Calculated properties

Within r2SCAN meta-GGA, Sc5Si3 on 6H-SiC(0001) is found to have an interface energy of 1.39 J/m².

Within r2SCAN+rVV10, Mg(10-10) deposited on GaF3(01-12) (remark: this method failed a lab check: work of separation) is found to have a work of separation of 1.82 J/m².

Within r2SCAN+rVV10, HfN(100) deposited on AlN(10-10) (remark: this method failed a lab check: work of separation) is found to have a work of separation of 1.94 J/m².

TaMoN on GaP(110) was studied in r2SCAN meta-GGA, where its interface energy equals 0.53 J/m².